DFT results

With r2SCAN+rVV10, we obtain for HfN$_5$PZn$_3$ in #9 a formation energy of -0.8 eV/atom. With r2SCAN+U, we obtain for Fe$_2$O$_{15}$Ti$_6$ in #25 a net magnetic moment of 0.0 μB/atom. Calculations on Se$_5$V in #63 with r2SCAN+rVV10 yield a volume of 24 Å³/atom. Calculations on BaGe$_2$N$_5$Nb in #19 with r2SCAN+rVV10 yield a net magnetic moment of 0.0 μB/atom. Calculations on K$_2$SnTe$_3$ in #64 with an optimally tuned hybrid (PBE-based) yield a tuned share of exact exchange at short range of 35.7 % and a spread of the Wannier function that it's tuned on of 3.35 Å². With r2SCAN+U, we obtain for FeMnO$_6$Sc$_2$ in #73 a gain of a spin spiral over the lowest collinear order of 0.0 meV per magnetic atom, a share of a twist's cost that competing couplings take away of 30 %, an angle from collinear of the spiral's nearest spins that turn of 0.00 ° and a twist of the spin spiral of 0 ° per nm. Calculations on CuNdO$_3$ in #57 with r2SCAN+U yield a volume of 13 Å³/atom. With r2SCAN+rVV10, we obtain for BiFeNi$_2$ in #139 a formation energy of 0.1 eV/atom.